Computed values

[rigid-ion Morse (force field)] ScAlO₃ (space group #11), (010) face, 8.1 Å thick film: surface energy = 1.93 J/m2
[DFT (r2SCAN)] YScInN3 (space group P2/m), neutral In-on-Y antisite, 24-atom cell, from the pure elements: ΔE_f = 4.02 eV